Computed values

## clean InP (110), reaction N (adatom) + P (top layer) → N (top layer) + P (adatom) (an adatom's exchange into the top layer), 1.47 nm² cell
r2SCAN+rVV10 results
ΔE_ZPE of the reaction: 0.00 eV

## Si(100)-2×1 with the dangling bond of every dimer atom saturated by one F, etch step (*Si)2(*SiF)Si• + Br2(g) → (*Si)2(*SiF)SiBr + Br(g) (the dangling bond taking Br from Br2), 1.18 nm² cell
r2SCAN+rVV10 results
remark: other bonds change too; without the halogen atom's spin-orbit coupling
ZPE contribution to the overall reaction energy (reactants and products both separated): 0.01 eV

## Ta(110) with 4.9 Cl/nm² on the terrace, etch step *TaCl4 + *Cl → TaCl5(g) (the Ta is an adatom, and takes Cl from the terrace), 1.23 nm² cell
r2SCAN+rVV10 results
ZPVE correction to the reaction energy to the isolated products: -0.01 eV

## amorphous Si4O5N2, reaction Si-O + NH3 → Si-NH2 + H-O of one molecule with one Si-O bond, at one 1.61 Å bond picked as typical, with the attacked Si bonded to 3 O and 1 N, and the leaving O to 2 Si at an angle of 149° to the bond
r2SCAN+rVV10 results
remark: a learned potential made the glass; other bonds change too
ZPE(products) − ZPE(free reactant molecule) − ZPE(empty glass): 0.16 eV